Task: estimate the r²SCAN result for Co diffusion along the Σ7 (21-30)[0001] symmetric tilt grain boundary in hcp Ru (remark: this method missed its lab check; may depend on the cell's width).
Answer: migration barrier of the Co interstitial or interstitialcy (along [0001]) 1.45 eV and migration barrier of the Co interstitial or interstitialcy (along [4-510]) 3.53 eV

Task: estimate the GGA-PBEsol result for Co diffusion along the Cu(111)/O-terminated α-quartz SiO$_{2}$(0001) coincidence interface (surface cell ratio 4:1, misorientation 0°, ε1 = 2.8% and ε2 = 2.8% in SiO$_{2}$) (remark: the same calculation in r2SCAN missed its lab check; an idealized interface; may depend on the cell's width).
Answer: migration barrier of the Co interstitial or interstitialcy (along [-101]) 0.35 eV